Relaxed structures from a DFT study of these cases:
- a 2-atom Bi cluster on bare rutile TiO2(110)
- a single Bi adatom on bare rutile TiO2(110)
- a 3-atom Bi cluster on bare rutile TiO2(110)
- a 4-atom Bi cluster on bare rutile TiO2(110)
- a 5-atom Bi cluster on bare rutile TiO2(110)
- a 6-atom Bi cluster on bare rutile TiO2(110)

They can include metastable forms and reference structures, such as a clean host or a free molecule. Learned potentials proposed many of the starting structures, and made any amorphous part.

A slab (Bi3H12O78Ti36, net moment 1 μB), relaxed in r2SCAN+rVV10 with the first 54 atoms held:
129
Lattice="10.9719 0 0 3.3121 10.4601 0 0 0 28.6" pbc="T T F"
H 0.693 0.504 2
H 3.074 2.247 2
H 5.455 3.991 2
H 7.836 5.734 2
H 10.216 7.477 2
H 12.597 9.221 2
H 6.2 1.511 2.433
O 2.484 1.582 2.391
O 4.865 3.325 2.391
H 8.581 3.255 2.433
H 10.962 4.998 2.433
O 7.245 5.068 2.391
H 2.371 6.741 2.433
O 9.626 6.812 2.391
H 4.751 8.485 2.433
O 12.007 8.555 2.391
H 7.132 10.228 2.433
O 3.415 10.298 2.391
O 6.676 0.872 3.001
O 9.057 2.615 3.001
O 11.438 4.358 3.001
O 2.846 6.102 3.001
O 5.227 7.845 3.001
O 7.608 9.588 3.001
Ti 0 0 4.27
Ti 5.486 0 4.27
O 9.032 0.152 4.27
O 4.321 1.591 4.27
Ti 2.381 1.743 4.27
Ti 7.867 1.743 4.27
O 11.413 1.895 4.27
O 6.701 3.335 4.27
Ti 4.761 3.487 4.27
Ti 10.247 3.487 4.27
O 2.821 3.639 4.27
O 9.082 5.078 4.27
Ti 1.656 5.23 4.27
Ti 7.142 5.23 4.27
O 5.202 5.382 4.27
O 11.463 6.822 4.27
Ti 4.037 6.973 4.27
Ti 9.523 6.973 4.27
O 7.583 7.125 4.27
O 2.871 8.565 4.27
Ti 6.417 8.717 4.27
Ti 11.903 8.717 4.27
O 9.964 8.869 4.27
O 5.252 10.308 4.27
O 6.676 0.872 5.538
O 9.057 2.615 5.538
O 11.438 4.358 5.538
O 2.846 6.102 5.538
O 5.227 7.845 5.538
O 7.608 9.588 5.538
O 2.413 1.729 6.282
O 4.797 3.469 6.275
O 7.159 5.213 6.288
O 9.547 6.959 6.301
O 11.929 8.695 6.308
O 3.338 10.438 6.298
Ti 1.273 0.873 7.422
Ti 8.316 6.041 7.437
O 8.65 0.69 7.527
O 11.02 2.442 7.525
Ti 3.655 2.637 7.53
O 2.428 4.192 7.547
Ti 5.922 4.314 7.54
O 7.189 7.67 7.537
Ti 10.728 7.807 7.459
O 9.583 9.411 7.535
Ti 13.129 9.582 7.456
Ti 6.698 0.858 7.633
O 4.754 1.008 7.578
Ti 9.072 2.598 7.619
O 7.139 2.756 7.57
Ti 11.477 4.322 7.578
O 9.507 4.509 7.563
O 4.798 5.935 7.571
O 11.878 6.253 7.569
O 3.293 8.002 7.583
Ti 7.64 9.559 7.603
O 5.682 9.742 7.574
Ti 2.864 6.098 7.687
Ti 5.253 7.823 7.682
O 2.35 1.744 8.826
O 7.173 5.258 8.845
O 3.312 10.454 8.846
O 4.787 3.465 8.889
O 9.542 6.985 8.85
O 11.917 8.716 8.854
O 6.764 0.83 9.54
O 9.077 2.571 9.533
O 11.471 4.323 9.515
O 7.659 9.534 9.523
O 2.855 6.07 9.563
O 5.258 7.824 9.56
Ti 2.417 1.697 10.605
Ti 7.197 5.2 10.635
Ti 9.541 6.971 10.629
Ti 11.918 8.716 10.635
Ti 3.324 10.456 10.622
O 4.286 1.547 10.803
Ti 10.36 3.499 10.819
Ti 4.745 3.551 10.79
Ti 7.879 1.734 10.9
O 6.76 3.379 10.879
O 9.101 5.1 10.922
Ti 8.752 10.388 10.866
O 9.061 0.108 11.009
O 11.441 1.834 10.962
O 2.854 3.559 11.028
Ti 1.689 5.25 11.02
O 5.274 5.351 11.002
O 11.456 6.852 10.979
Ti 4.05 6.988 11.024
O 7.653 7.081 11.009
O 2.857 8.59 10.973
Ti 6.43 8.671 11.015
O 10.022 8.841 10.99
O 5.235 10.324 10.951
O 11.423 4.326 12.049
O 6.58 1.029 12.107
O 9.089 2.623 12.098
O 2.871 6.081 12.103
O 5.242 7.841 12.104
O 7.633 9.611 12.054
Bi 5.242 2.154 13.479
Bi 9.519 3.265 14.123
Bi 6.996 3.571 15.29

A slab (Bi3H12O78Ti36, net moment 1 μB), relaxed in r2SCAN+rVV10 with the first 54 atoms held:
129
Lattice="10.9719 0 0 3.3121 10.4601 0 0 0 28.6" pbc="T T F"
H 0.693 0.504 2
H 3.074 2.247 2
H 5.455 3.991 2
H 7.836 5.734 2
H 10.216 7.477 2
H 12.597 9.221 2
H 6.2 1.511 2.433
O 2.484 1.582 2.391
O 4.865 3.325 2.391
H 8.581 3.255 2.433
H 10.962 4.998 2.433
O 7.245 5.068 2.391
H 2.371 6.741 2.433
O 9.626 6.812 2.391
H 4.751 8.485 2.433
O 12.007 8.555 2.391
H 7.132 10.228 2.433
O 3.415 10.298 2.391
O 6.676 0.872 3.001
O 9.057 2.615 3.001
O 11.438 4.358 3.001
O 2.846 6.102 3.001
O 5.227 7.845 3.001
O 7.608 9.588 3.001
Ti 0 0 4.27
Ti 5.486 0 4.27
O 9.032 0.152 4.27
O 4.321 1.591 4.27
Ti 2.381 1.743 4.27
Ti 7.867 1.743 4.27
O 11.413 1.895 4.27
O 6.701 3.335 4.27
Ti 4.761 3.487 4.27
Ti 10.247 3.487 4.27
O 2.821 3.639 4.27
O 9.082 5.078 4.27
Ti 1.656 5.23 4.27
Ti 7.142 5.23 4.27
O 5.202 5.382 4.27
O 11.463 6.822 4.27
Ti 4.037 6.973 4.27
Ti 9.523 6.973 4.27
O 7.583 7.125 4.27
O 2.871 8.565 4.27
Ti 6.417 8.717 4.27
Ti 11.903 8.717 4.27
O 9.964 8.869 4.27
O 5.252 10.308 4.27
O 6.676 0.872 5.538
O 9.057 2.615 5.538
O 11.438 4.358 5.538
O 2.846 6.102 5.538
O 5.227 7.845 5.538
O 7.608 9.588 5.538
O 2.415 1.734 6.297
O 4.786 3.471 6.301
O 7.156 5.207 6.298
O 9.541 6.962 6.296
O 11.921 8.709 6.305
O 3.334 10.45 6.297
Ti 1.279 0.847 7.418
Ti 8.338 6.032 7.417
O 11.026 2.446 7.541
O 2.42 4.182 7.542
O 4.814 5.938 7.543
O 11.879 6.262 7.549
O 7.186 7.667 7.54
Ti 10.757 7.781 7.462
O 3.291 8.006 7.55
Ti 13.15 9.549 7.46
O 8.645 0.696 7.55
O 4.744 1.01 7.568
Ti 3.666 2.628 7.557
O 7.139 2.765 7.567
Ti 5.937 4.269 7.561
Ti 11.467 4.301 7.623
O 9.508 4.512 7.554
Ti 5.275 7.799 7.623
O 9.57 9.412 7.55
O 5.673 9.74 7.553
Ti 6.71 0.826 7.666
Ti 9.081 2.578 7.669
Ti 2.88 6.071 7.682
Ti 7.647 9.566 7.668
O 2.384 1.729 8.835
O 4.779 3.477 8.83
O 7.168 5.233 8.835
O 9.537 6.972 8.836
O 11.918 8.71 8.838
O 3.324 10.457 8.836
O 6.71 0.839 9.532
O 9.101 2.599 9.537
O 11.467 4.355 9.521
O 2.866 6.085 9.511
O 5.233 7.825 9.522
O 7.619 9.55 9.537
Ti 0.013 0.004 10.619
Ti 2.414 1.712 10.623
Ti 7.174 5.197 10.623
Ti 9.527 6.971 10.619
Ti 11.915 8.713 10.626
O 4.289 1.591 10.923
O 6.723 3.374 10.923
Ti 12.565 5.176 10.909
Ti 4.117 7.024 10.911
O 9.073 0.101 10.969
Ti 7.872 1.729 10.986
O 11.451 1.842 10.967
Ti 10.237 3.443 11.007
Ti 4.739 3.529 11.007
O 2.83 3.584 10.956
O 9.08 5.109 10.953
O 5.264 5.366 10.956
O 11.457 6.853 10.961
O 7.633 7.081 10.969
O 2.854 8.588 10.961
Ti 6.472 8.72 11.005
O 10.011 8.822 10.97
O 5.235 10.328 10.953
Ti 8.819 10.458 10.986
O 6.673 0.888 12.073
O 9.061 2.605 12.081
O 11.457 4.368 12.061
O 2.864 6.09 12.072
O 5.223 7.838 12.062
O 7.627 9.589 12.081
Bi 5.126 3.005 13.866
Bi 2.371 6.757 14.064
Bi 3.782 4.833 15.631

A slab (Bi3H12O78Ti36), relaxed in r2SCAN+rVV10 with the first 54 atoms held:
129
Lattice="10.9719 0 0 3.3121 10.4601 0 0 0 28.6" pbc="T T F"
H 0.693 0.504 2
H 3.074 2.247 2
H 5.455 3.991 2
H 7.836 5.734 2
H 10.216 7.477 2
H 12.597 9.221 2
H 6.2 1.511 2.433
O 2.484 1.582 2.391
O 4.865 3.325 2.391
H 8.581 3.255 2.433
H 10.962 4.998 2.433
O 7.245 5.068 2.391
H 2.371 6.741 2.433
O 9.626 6.812 2.391
H 4.751 8.485 2.433
O 12.007 8.555 2.391
H 7.132 10.228 2.433
O 3.415 10.298 2.391
O 6.676 0.872 3.001
O 9.057 2.615 3.001
O 11.438 4.358 3.001
O 2.846 6.102 3.001
O 5.227 7.845 3.001
O 7.608 9.588 3.001
Ti 0 0 4.27
Ti 5.486 0 4.27
O 9.032 0.152 4.27
O 4.321 1.591 4.27
Ti 2.381 1.743 4.27
Ti 7.867 1.743 4.27
O 11.413 1.895 4.27
O 6.701 3.335 4.27
Ti 4.761 3.487 4.27
Ti 10.247 3.487 4.27
O 2.821 3.639 4.27
O 9.082 5.078 4.27
Ti 1.656 5.23 4.27
Ti 7.142 5.23 4.27
O 5.202 5.382 4.27
O 11.463 6.822 4.27
Ti 4.037 6.973 4.27
Ti 9.523 6.973 4.27
O 7.583 7.125 4.27
O 2.871 8.565 4.27
Ti 6.417 8.717 4.27
Ti 11.903 8.717 4.27
O 9.964 8.869 4.27
O 5.252 10.308 4.27
O 6.676 0.872 5.538
O 9.057 2.615 5.538
O 11.438 4.358 5.538
O 2.846 6.102 5.538
O 5.227 7.845 5.538
O 7.608 9.588 5.538
O 2.393 1.742 6.307
O 4.774 3.479 6.301
O 7.173 5.229 6.306
O 9.542 6.961 6.313
O 11.91 8.702 6.311
O 3.324 10.456 6.305
Ti 5.987 4.358 7.441
Ti 13.093 9.574 7.449
Ti 1.202 0.863 7.463
O 4.734 1.035 7.548
Ti 3.59 2.614 7.464
O 4.814 5.934 7.548
Ti 8.369 6.108 7.51
Ti 10.71 7.818 7.504
O 3.288 8.007 7.549
O 5.665 9.755 7.537
O 8.634 0.693 7.553
Ti 6.692 0.865 7.626
O 11.021 2.441 7.562
O 7.116 2.772 7.557
O 2.435 4.188 7.559
O 9.502 4.514 7.581
Ti 2.859 6.093 7.638
O 11.889 6.262 7.572
O 7.187 7.673 7.556
Ti 5.233 7.837 7.6
O 9.566 9.415 7.555
Ti 7.621 9.586 7.596
Ti 9.071 2.607 7.663
Ti 11.452 4.348 7.665
O 4.773 3.485 8.844
O 7.14 5.206 8.837
O 2.393 1.739 8.851
O 9.549 6.965 8.864
O 11.928 8.715 8.857
O 3.324 10.454 8.851
O 6.675 0.863 9.535
O 9.065 2.582 9.548
O 2.881 6.109 9.549
O 5.221 7.882 9.527
O 7.592 9.603 9.518
O 11.473 4.349 9.551
Ti 2.394 1.738 10.636
Ti 4.774 3.491 10.627
Ti 7.162 5.221 10.626
Ti 11.921 8.715 10.641
Ti 3.326 10.456 10.634
Ti 9.537 6.981 10.742
O 7.593 7.102 10.816
Ti 6.428 8.714 10.785
Ti 5.555 0.055 10.921
O 9.051 5.085 10.901
O 10.011 8.846 10.94
O 9.077 0.108 10.986
O 4.301 1.625 10.97
Ti 7.904 1.758 11.008
O 11.458 1.849 10.986
O 6.675 3.36 10.967
Ti 10.261 3.476 10.989
O 2.858 3.593 10.986
Ti 1.647 5.204 11.009
O 5.235 5.339 10.963
Ti 3.989 6.93 10.953
O 11.465 6.865 10.977
O 2.875 8.601 10.991
O 5.24 10.334 10.966
O 6.672 0.855 12.078
O 9.066 2.624 12.088
O 11.426 4.372 12.089
O 2.877 6.099 12.088
O 5.325 7.792 12.092
O 7.624 9.566 12.064
Bi 8.96 6.495 13.848
Bi 6.032 6.977 14.046
Bi 7.995 9.221 14.216

A slab (Bi3H12O78Ti36, net moment 0.5 μB), relaxed in r2SCAN+rVV10 with the first 54 atoms held:
129
Lattice="10.9719 0 0 3.3121 10.4601 0 0 0 28.6" pbc="T T F"
H 0.693 0.504 2
H 3.074 2.247 2
H 5.455 3.991 2
H 7.836 5.734 2
H 10.216 7.477 2
H 12.597 9.221 2
H 6.2 1.511 2.433
O 2.484 1.582 2.391
O 4.865 3.325 2.391
H 8.581 3.255 2.433
H 10.962 4.998 2.433
O 7.245 5.068 2.391
H 2.371 6.741 2.433
O 9.626 6.812 2.391
H 4.751 8.485 2.433
O 12.007 8.555 2.391
H 7.132 10.228 2.433
O 3.415 10.298 2.391
O 6.676 0.872 3.001
O 9.057 2.615 3.001
O 11.438 4.358 3.001
O 2.846 6.102 3.001
O 5.227 7.845 3.001
O 7.608 9.588 3.001
Ti 0 0 4.27
Ti 5.486 0 4.27
O 9.032 0.152 4.27
O 4.321 1.591 4.27
Ti 2.381 1.743 4.27
Ti 7.867 1.743 4.27
O 11.413 1.895 4.27
O 6.701 3.335 4.27
Ti 4.761 3.487 4.27
Ti 10.247 3.487 4.27
O 2.821 3.639 4.27
O 9.082 5.078 4.27
Ti 1.656 5.23 4.27
Ti 7.142 5.23 4.27
O 5.202 5.382 4.27
O 11.463 6.822 4.27
Ti 4.037 6.973 4.27
Ti 9.523 6.973 4.27
O 7.583 7.125 4.27
O 2.871 8.565 4.27
Ti 6.417 8.717 4.27
Ti 11.903 8.717 4.27
O 9.964 8.869 4.27
O 5.252 10.308 4.27
O 6.676 0.872 5.538
O 9.057 2.615 5.538
O 11.438 4.358 5.538
O 2.846 6.102 5.538
O 5.227 7.845 5.538
O 7.608 9.588 5.538
O 2.394 1.74 6.306
O 4.776 3.477 6.3
O 7.174 5.227 6.306
O 9.542 6.96 6.313
O 11.912 8.701 6.31
O 3.325 10.454 6.304
Ti 5.987 4.358 7.442
Ti 1.203 0.863 7.463
O 4.735 1.034 7.549
Ti 3.59 2.614 7.464
O 4.816 5.933 7.548
Ti 8.368 6.108 7.508
Ti 10.712 7.819 7.501
Ti 13.094 9.575 7.45
O 5.666 9.753 7.537
O 8.635 0.692 7.551
Ti 6.692 0.865 7.627
O 11.022 2.439 7.561
O 7.117 2.771 7.557
O 2.436 4.187 7.558
O 9.502 4.514 7.582
Ti 2.86 6.093 7.64
O 11.889 6.261 7.572
O 7.189 7.67 7.555
Ti 5.233 7.837 7.6
O 3.289 8.006 7.55
O 9.567 9.413 7.554
Ti 7.622 9.586 7.597
Ti 9.072 2.607 7.662
Ti 11.452 4.349 7.665
O 4.773 3.484 8.844
O 7.141 5.205 8.838
O 2.393 1.738 8.851
O 9.55 6.965 8.864
O 11.929 8.714 8.856
O 3.324 10.453 8.851
O 6.678 0.86 9.534
O 9.068 2.579 9.547
O 2.883 6.106 9.549
O 5.223 7.879 9.527
O 7.594 9.599 9.517
O 11.475 4.346 9.551
Ti 2.396 1.735 10.635
Ti 4.775 3.489 10.627
Ti 7.165 5.218 10.626
Ti 11.921 8.712 10.641
Ti 3.328 10.453 10.634
Ti 9.538 6.977 10.735
O 7.596 7.098 10.82
Ti 6.43 8.711 10.789
Ti 5.555 0.051 10.921
O 9.053 5.084 10.902
O 10.013 8.842 10.941
O 9.079 0.105 10.986
O 4.303 1.622 10.967
Ti 7.905 1.755 11.007
O 11.46 1.846 10.985
O 6.677 3.358 10.964
Ti 10.264 3.472 10.989
O 2.86 3.59 10.986
Ti 1.649 5.202 11.01
O 5.237 5.336 10.962
Ti 3.993 6.929 10.953
O 11.465 6.863 10.979
O 2.876 8.598 10.989
O 5.242 10.332 10.967
O 6.674 0.852 12.076
O 9.067 2.621 12.087
O 11.428 4.369 12.089
O 2.878 6.097 12.087
O 5.325 7.788 12.092
O 7.626 9.563 12.064
Bi 8.947 6.487 13.87
Bi 6.025 6.978 14.06
Bi 7.992 9.215 14.224

A slab (Bi3H12O78Ti36, net moment 0.4 μB), relaxed in r2SCAN+rVV10 with the first 54 atoms held:
129
Lattice="10.9719 0 0 3.3121 10.4601 0 0 0 28.6" pbc="T T F"
H 0.693 0.504 2
H 3.074 2.247 2
H 5.455 3.991 2
H 7.836 5.734 2
H 10.216 7.477 2
H 12.597 9.221 2
H 6.2 1.511 2.433
O 2.484 1.582 2.391
O 4.865 3.325 2.391
H 8.581 3.255 2.433
H 10.962 4.998 2.433
O 7.245 5.068 2.391
H 2.371 6.741 2.433
O 9.626 6.812 2.391
H 4.751 8.485 2.433
O 12.007 8.555 2.391
H 7.132 10.228 2.433
O 3.415 10.298 2.391
O 6.676 0.872 3.001
O 9.057 2.615 3.001
O 11.438 4.358 3.001
O 2.846 6.102 3.001
O 5.227 7.845 3.001
O 7.608 9.588 3.001
Ti 0 0 4.27
Ti 5.486 0 4.27
O 9.032 0.152 4.27
O 4.321 1.591 4.27
Ti 2.381 1.743 4.27
Ti 7.867 1.743 4.27
O 11.413 1.895 4.27
O 6.701 3.335 4.27
Ti 4.761 3.487 4.27
Ti 10.247 3.487 4.27
O 2.821 3.639 4.27
O 9.082 5.078 4.27
Ti 1.656 5.23 4.27
Ti 7.142 5.23 4.27
O 5.202 5.382 4.27
O 11.463 6.822 4.27
Ti 4.037 6.973 4.27
Ti 9.523 6.973 4.27
O 7.583 7.125 4.27
O 2.871 8.565 4.27
Ti 6.417 8.717 4.27
Ti 11.903 8.717 4.27
O 9.964 8.869 4.27
O 5.252 10.308 4.27
O 6.676 0.872 5.538
O 9.057 2.615 5.538
O 11.438 4.358 5.538
O 2.846 6.102 5.538
O 5.227 7.845 5.538
O 7.608 9.588 5.538
O 2.407 1.724 6.309
O 4.782 3.471 6.304
O 7.175 5.224 6.308
O 9.54 6.962 6.31
O 11.917 8.688 6.302
O 3.343 10.442 6.3
Ti 5.99 4.365 7.443
Ti 13.092 9.569 7.432
O 8.644 0.696 7.528
Ti 1.21 0.855 7.465
O 11.023 2.43 7.53
Ti 3.594 2.611 7.467
O 2.431 4.174 7.538
O 4.813 5.926 7.538
Ti 8.377 6.114 7.519
Ti 10.706 7.808 7.513
O 9.573 9.415 7.549
Ti 6.685 0.853 7.573
O 4.746 1.031 7.569
Ti 9.073 2.607 7.61
O 7.122 2.771 7.562
Ti 11.455 4.338 7.625
O 9.505 4.507 7.565
Ti 2.869 6.094 7.597
O 11.889 6.249 7.576
O 7.192 7.673 7.57
O 3.289 7.997 7.572
O 5.674 9.744 7.583
Ti 5.245 7.833 7.674
Ti 7.623 9.575 7.68
O 0.012 0.002 8.847
O 7.133 5.227 8.845
O 11.916 8.745 8.827
O 2.391 1.741 8.857
O 4.766 3.488 8.853
O 9.545 6.959 8.862
O 6.707 0.84 9.519
O 9.102 2.596 9.534
O 11.462 4.27 9.541
O 2.893 6.047 9.524
O 5.246 7.82 9.56
O 7.644 9.577 9.563
Ti 2.392 1.738 10.642
Ti 4.775 3.481 10.635
Ti 7.168 5.184 10.633
Ti 11.946 8.677 10.606
Ti 3.324 10.456 10.628
Ti 7.835 1.651 10.814
O 11.525 6.853 10.797
Ti 9.483 7.014 10.769
O 6.686 3.338 10.924
Ti 10.266 3.484 10.895
O 9.036 5.051 10.872
Ti 1.756 5.262 10.864
O 9.092 0.119 10.954
O 4.306 1.619 10.984
O 11.458 1.864 11.009
O 2.843 3.584 10.993
O 5.236 5.313 11.009
Ti 4.091 6.961 11.013
O 7.609 7.061 10.999
O 2.871 8.6 10.961
Ti 6.417 8.719 11.019
O 10.04 8.822 11.023
O 5.242 10.341 10.977
Ti 8.786 10.445 11.019
O 6.726 0.888 12.049
O 9.051 2.601 12.099
O 11.322 4.512 12.109
O 2.827 6.096 12.053
O 5.241 7.839 12.102
O 7.633 9.571 12.102
Bi 10.643 6.133 13.465
Bi 8.267 2.418 14.111
Bi 8.709 4.929 15.249

A slab (Bi3H12O78Ti36, net moment 0.4 μB), relaxed in r2SCAN+rVV10 with the first 54 atoms held:
129
Lattice="10.9719 0 0 3.3121 10.4601 0 0 0 28.6" pbc="T T F"
H 0.693 0.504 2
H 3.074 2.247 2
H 5.455 3.991 2
H 7.836 5.734 2
H 10.216 7.477 2
H 12.597 9.221 2
H 6.2 1.511 2.433
O 2.484 1.582 2.391
O 4.865 3.325 2.391
H 8.581 3.255 2.433
H 10.962 4.998 2.433
O 7.245 5.068 2.391
H 2.371 6.741 2.433
O 9.626 6.812 2.391
H 4.751 8.485 2.433
O 12.007 8.555 2.391
H 7.132 10.228 2.433
O 3.415 10.298 2.391
O 6.676 0.872 3.001
O 9.057 2.615 3.001
O 11.438 4.358 3.001
O 2.846 6.102 3.001
O 5.227 7.845 3.001
O 7.608 9.588 3.001
Ti 0 0 4.27
Ti 5.486 0 4.27
O 9.032 0.152 4.27
O 4.321 1.591 4.27
Ti 2.381 1.743 4.27
Ti 7.867 1.743 4.27
O 11.413 1.895 4.27
O 6.701 3.335 4.27
Ti 4.761 3.487 4.27
Ti 10.247 3.487 4.27
O 2.821 3.639 4.27
O 9.082 5.078 4.27
Ti 1.656 5.23 4.27
Ti 7.142 5.23 4.27
O 5.202 5.382 4.27
O 11.463 6.822 4.27
Ti 4.037 6.973 4.27
Ti 9.523 6.973 4.27
O 7.583 7.125 4.27
O 2.871 8.565 4.27
Ti 6.417 8.717 4.27
Ti 11.903 8.717 4.27
O 9.964 8.869 4.27
O 5.252 10.308 4.27
O 6.676 0.872 5.538
O 9.057 2.615 5.538
O 11.438 4.358 5.538
O 2.846 6.102 5.538
O 5.227 7.845 5.538
O 7.608 9.588 5.538
O 2.404 1.718 6.3
O 4.799 3.475 6.302
O 7.162 5.22 6.31
O 9.534 6.95 6.308
O 11.928 8.702 6.304
O 3.337 10.438 6.309
Ti 3.608 2.619 7.432
Ti 10.71 7.822 7.442
O 8.649 0.692 7.535
Ti 1.216 0.859 7.465
O 11.03 2.434 7.526
O 2.43 4.179 7.527
Ti 6.005 4.365 7.513
O 4.81 5.925 7.547
Ti 8.324 6.072 7.519
O 9.572 9.41 7.536
Ti 13.108 9.573 7.467
Ti 6.688 0.854 7.599
O 4.745 1.03 7.572
Ti 9.081 2.596 7.618
O 7.129 2.764 7.576
Ti 11.451 4.347 7.609
O 9.508 4.509 7.564
Ti 2.87 6.091 7.579
O 11.883 6.257 7.562
O 7.189 7.669 7.567
O 3.287 7.998 7.569
O 5.671 9.743 7.583
Ti 5.245 7.832 7.676
Ti 7.623 9.574 7.669
O 2.387 1.742 8.847
O 4.745 3.492 8.829
O 9.54 6.991 8.844
O 7.162 5.214 8.862
O 11.913 8.722 8.852
O 3.324 10.457 8.856
O 6.722 0.821 9.523
O 9.147 2.568 9.538
O 11.453 4.315 9.531
O 2.876 6.068 9.52
O 5.238 7.811 9.563
O 7.636 9.569 9.558
Ti 2.393 1.74 10.628
Ti 4.795 3.445 10.609
Ti 9.569 6.943 10.631
Ti 11.916 8.712 10.634
Ti 3.329 10.451 10.642
O 6.666 3.295 10.806
Ti 1.76 5.247 10.827
Ti 7.132 5.281 10.77
Ti 7.818 1.664 10.87
Ti 10.256 3.469 10.879
O 9.135 5.119 10.865
O 11.475 6.845 10.924
O 9.089 0.12 10.991
O 4.3 1.61 10.96
O 11.442 1.848 11.01
O 2.849 3.578 10.96
O 5.238 5.302 11.026
Ti 4.069 6.987 11.018
O 7.649 7.087 11.001
O 2.861 8.594 10.981
Ti 6.429 8.723 11.015
O 10.03 8.822 11.004
O 5.237 10.335 10.975
Ti 8.802 10.413 11.009
O 6.699 0.891 12.053
O 8.958 2.773 12.103
O 11.466 4.359 12.092
O 2.829 6.066 12.053
O 5.247 7.824 12.101
O 7.62 9.581 12.099
Bi 7.632 3.907 13.47
Bi 11.944 4.847 14.143
Bi 9.44 5.199 15.329

A slab (Bi3H12O78Ti36), relaxed in PBEsol with the first 54 atoms held:
129
Lattice="10.9719 0 0 3.3121 10.4601 0 0 0 28.6" pbc="T T F"
H 0.693 0.504 2
H 3.074 2.247 2
H 5.455 3.991 2
H 7.836 5.734 2
H 10.216 7.477 2
H 12.597 9.221 2
H 6.2 1.511 2.433
O 2.484 1.582 2.391
O 4.865 3.325 2.391
H 8.581 3.255 2.433
H 10.962 4.998 2.433
O 7.245 5.068 2.391
H 2.371 6.741 2.433
O 9.626 6.812 2.391
H 4.751 8.485 2.433
O 12.007 8.555 2.391
H 7.132 10.228 2.433
O 3.415 10.298 2.391
O 6.676 0.872 3.001
O 9.057 2.615 3.001
O 11.438 4.358 3.001
O 2.846 6.102 3.001
O 5.227 7.845 3.001
O 7.608 9.588 3.001
Ti 0 0 4.27
Ti 5.486 0 4.27
O 9.032 0.152 4.27
O 4.321 1.591 4.27
Ti 2.381 1.743 4.27
Ti 7.867 1.743 4.27
O 11.413 1.895 4.27
O 6.701 3.335 4.27
Ti 4.761 3.487 4.27
Ti 10.247 3.487 4.27
O 2.821 3.639 4.27
O 9.082 5.078 4.27
Ti 1.656 5.23 4.27
Ti 7.142 5.23 4.27
O 5.202 5.382 4.27
O 11.463 6.822 4.27
Ti 4.037 6.973 4.27
Ti 9.523 6.973 4.27
O 7.583 7.125 4.27
O 2.871 8.565 4.27
Ti 6.417 8.717 4.27
Ti 11.903 8.717 4.27
O 9.964 8.869 4.27
O 5.252 10.308 4.27
O 6.676 0.872 5.538
O 9.057 2.615 5.538
O 11.438 4.358 5.538
O 2.846 6.102 5.538
O 5.227 7.845 5.538
O 7.608 9.588 5.538
O 2.397 1.738 6.312
O 4.779 3.475 6.307
O 7.175 5.222 6.312
O 9.545 6.956 6.317
O 11.916 8.7 6.315
O 3.327 10.453 6.31
Ti 1.206 0.863 7.465
Ti 3.589 2.616 7.466
Ti 5.981 4.359 7.453
O 4.816 5.931 7.546
Ti 8.356 6.11 7.499
Ti 10.717 7.828 7.491
Ti 13.097 9.581 7.458
O 5.667 9.753 7.54
O 8.636 0.691 7.552
Ti 6.692 0.868 7.623
O 4.737 1.033 7.552
O 11.022 2.439 7.561
O 7.117 2.77 7.561
O 2.437 4.186 7.556
O 9.503 4.513 7.583
Ti 2.856 6.093 7.633
O 11.889 6.261 7.573
O 7.192 7.668 7.552
Ti 5.231 7.838 7.613
O 3.289 8.005 7.553
O 9.569 9.411 7.551
Ti 7.622 9.588 7.609
Ti 9.073 2.611 7.663
Ti 11.449 4.349 7.665
O 4.775 3.483 8.847
O 7.145 5.208 8.845
O 2.394 1.737 8.852
O 9.55 6.965 8.867
O 11.926 8.712 8.857
O 3.325 10.453 8.852
O 6.677 0.853 9.533
O 9.068 2.579 9.546
O 11.475 4.346 9.549
O 2.886 6.104 9.544
O 5.233 7.873 9.524
O 7.595 9.592 9.516
Ti 2.399 1.733 10.637
Ti 4.778 3.485 10.632
Ti 7.165 5.218 10.638
Ti 11.923 8.708 10.643
Ti 3.328 10.45 10.637
Ti 9.539 6.974 10.703
Ti 6.429 8.711 10.82
Ti 5.559 0.046 10.92
O 9.057 5.088 10.927
Ti 3.993 6.924 10.945
O 7.605 7.095 10.854
O 9.08 0.101 10.992
O 4.304 1.619 10.973
Ti 7.907 1.752 11.002
O 11.461 1.843 10.991
O 6.679 3.356 10.973
Ti 10.268 3.468 10.989
O 2.863 3.586 10.992
Ti 1.65 5.2 11.005
O 5.239 5.331 10.973
O 11.463 6.859 10.984
O 2.875 8.596 10.989
O 10.014 8.834 10.956
O 5.241 10.332 10.973
O 6.678 0.852 12.071
O 9.07 2.616 12.082
O 11.434 4.362 12.085
O 2.877 6.094 12.079
O 5.313 7.792 12.087
O 7.627 9.561 12.066
Bi 8.84 6.401 13.918
Bi 5.974 7.024 14.115
Bi 8.016 9.162 14.242
